We ran PBEsol on orthorhombic Ir2PdLi3 (Cmmm, #65) (remark: without LO-TO splitting) and found that its highest optical phonon frequency at Γ is 540 cm⁻¹.
We ran PBEsol on trigonal MgCd3Hg2S6 (P3m1, #156) (remark: without LO-TO splitting) and found that its highest optical phonon frequency at Γ is 357 cm⁻¹.
We ran PBEsol on rhombohedral CaTaN2 (R-3m, #166) (remark: without LO-TO splitting) and found that its highest optical phonon frequency at Γ is 622 cm⁻¹.
We ran PET-OMAD-S (machine-learned potential) on Mg2YAs2 (P-3m1) (remark: without LO-TO splitting) and found that its highest optical phonon frequency at Γ is 290 cm⁻¹.
When orthorhombic ZrZn5 (Cmmm, #65) is calculated with r²SCAN (remark: without LO-TO splitting), the highest optical phonon frequency at Γ is 231 cm⁻¹.
We ran r²SCAN on Cd2Ag3 (Immm) (-4.5% uniaxial strain along [001]) (remark: without LO-TO splitting) and found that its highest optical phonon frequency at Γ is 148 cm⁻¹.
When trigonal RbPtO6I (P312, #149) is calculated with r²SCAN (remark: without LO-TO splitting), the highest optical phonon frequency at Γ is 666 cm⁻¹.
When trigonal CsSnTlCl6 (P312, #149) is calculated with r²SCAN (remark: without LO-TO splitting), the highest optical phonon frequency at Γ is 239 cm⁻¹.
We ran r²SCAN on cubic Mg3GaC (Pm-3m, #221) (remark: without LO-TO splitting) and found that its highest optical phonon frequency at Γ is 570 cm⁻¹.
We ran HSE06+D3(BJ) on triclinic C4F12P2 (P-1, #2) (P = 1.5 GPa) (remark: without LO-TO splitting) and found that its highest optical phonon frequency at Γ is 1241 cm⁻¹.
When Pd7In (I4/mmm) (+3% uniaxial strain along [100], other dimensions held) is calculated with PET-MAD-S 1.6 (machine-learned potential) (remark: without LO-TO splitting), the highest optical phonon frequency at Γ is 197 cm⁻¹.
We ran PET-OMat-S (machine-learned potential) on orthorhombic CaCuIn2 (Cmcm, #63) (P = 2 GPa) (remark: without LO-TO splitting) and found that its highest optical phonon frequency at Γ is 186 cm⁻¹.